Simulation summary

According to r2SCAN meta-GGA, orthorhombic As3Fe2Ti4 [Amm2] has a bulk modulus B0 of 149 GPa.